Computed values

Compound & Case & Functional & Remark & V(top vacuum) − V(bottom vacuum) at s = 2.42 Å [V] & V(top vacuum) − V(bottom vacuum) at s = 2.78 Å [V] & V(top vacuum) − V(bottom vacuum) at s = 3.13 Å [V] & V(top vacuum) − V(bottom vacuum) at s = 3.42 Å [V] & V(top vacuum) − V(bottom vacuum) at s = 3.88 Å [V] & V(top vacuum) − V(bottom vacuum) at s = 4.24 Å [V] \\
\hline
an α-In2Se3-type monolayer of AlInSeTe2 (Te-Al-Se-In-Te from the bottom) & the polar form is the one with its fourfold metal below, uniform polarization reversal at fixed lattice, starting with the fourfold metal below and sixfold above, s is the path length over all atoms & r²SCAN+rVV10 & not checked against measurements & -0.04 & 0.21 & 0.52 & 0.83 & 1.16 & 1.29 \\